[r2SCAN] Ti2Pt2Cu2InAl (P-4m2): minimum optical phonon frequency ω_min at the Γ point (imaginary modes negative) = 34.79 cm⁻¹
[SevenNet-l3i5 (machine-learned potential)] Ta3V2CN4 (P3m1): elastic tensor component C11 = 457.3 GPa, elastic tensor component C12 = 270.8 GPa, elastic tensor component C13 = 174.1 GPa, elastic tensor component C33 = 649.8 GPa, elastic tensor component C44 = -76.95 GPa
[MACE-MPA-0 (machine-learned potential)] HfTaB4 (Immm): minimum optical phonon frequency ω_min at the Γ point (imaginary modes negative) = 123.9 cm⁻¹
[r2SCAN] Zn3PI3 (Pm), -3.6% uniaxial deformation along [100], cell otherwise fixed: ε_s = 8.8
[r2SCAN+rVV10] HfZrTi8Mn2 (P-1): V/N = 16.6 Å³/atom
[TASK] ScAlN2 (P3m1), at 2.5 GPa: theoretical minimum vertical band gap = 4.223 eV
[HSE06] Ta3Nb2Mo (Cmmm): V/N = 17.5 Å³/atom
[HSEsol] MgCdSTe (P3m1), +0.5% [0001] uniaxial strain: minimum optical phonon frequency ω_min at the Γ point (imaginary modes negative) = 40.55 cm⁻¹
[HSE06] In5PSb4 (R3m), +3% biaxial strain in the (0001) plane: strain energy per atom = 17.31 meV/atom, half-trace of the in-plane stress tensor (compression negative) = 2.674 GPa
[r2SCAN] VNi2Ag (P4/mmm) (remark: without LO-TO splitting): highest Γ-point phonon frequency = 290 cm⁻¹
[r2SCAN] TaVN2 (P321): ΔH_f = -1.26 eV atom⁻¹
[SCAN+rVV10] LiScO2 (I41/amd), in the LiAlO2 lattice: theoretical minimum vertical band gap = 4.135 eV
[TPSS] HfTa2W3 (Amm2), in the TiTa2W3 lattice: average DOS within approximately ±0.2 eV of the Fermi level = 0.858 states/eV per atom
[r2SCAN+D3(BJ)] Na2BaSrAs2 (P-4m2): ΔH_f = -1.04 eV atom⁻¹
[HSE06] Hf4PtCu (P4/mmm): bulk elastic modulus = 135 GPa
[LDA] CoPtSe4 (P2/m): average DOS within approximately ±0.2 eV of the Fermi level = 0.354 states/eV per atom